| Formula | Symmetry | Method | Density [g/cm³] | Energy above competing phases [meV/atom] |
|---|---|---|---|---|
| Se<sub>2</sub>IBr<sub>2</sub>Cl | R3, no. 146 | r2SCAN+D4 | 3.92 | 127 |